Computed values

compound, system, method, remark, result
amorphous Ga2O3, "O atom (bonded to 3 Ga at 1.83 to 1.92 Å), defect-free, quenched sample 1", r2SCAN with semicore states, such values missed their lab check; a learned potential made the glass, quadrupole coupling C_Q of ¹⁷O 5.50 MHz
amorphous InGaZnO4 quenched at 270 K/ps, "O atom (bonded to 2 In, 1 Ga and 1 Zn; 3.76 Å from the defect) at an O vacancy holding two H (charge +2; as one H on metal and a hydroxyl; the missing O was bonded to 2 Ga and 1 Zn; nearest metals Ga at 1.8 Å, Zn at 1.9 Å, Ga at 2.4 Å, In at 2.8 Å and Zn at 3.6 Å)", r²SCAN, such values missed their lab check; a learned potential made the glass; includes a lasting rearrangement of the glass, quadrupole coupling C_Q of ¹⁷O -3.16 MHz; field-gradient asymmetry η 0.29
a-InGaZnO (In:Ga:Zn = 10:1:1), "O atom (bonded to 5 In; to 4 In without the defect; 3.07 Å from the defect) at an O vacancy (charge 0; the missing O was bonded to 3 In; nearest metals In at 1.3 Å, In at 1.9 Å, In at 2.5 Å, In at 3.6 Å and In at 3.6 Å)", HSE06 on r2SCAN geometries, such values missed their lab check; a learned potential made the glass; includes a lasting rearrangement of the glass, quadrupole coupling C_Q of ¹⁷O -1.42 MHz
non-crystalline Ga-Zn oxide of metal composition Ga:Zn = 5:1, "O atom (bonded to 2 Ga and 2 Zn at 1.92 to 2.10 Å), defect-free, quenched sample 1", LAK on r2SCAN geometries, "such values missed their lab check; a learned potential made the glass; the sign means little, as η is near 1", quadrupole coupling C_Q of ¹⁷O -1.62 MHz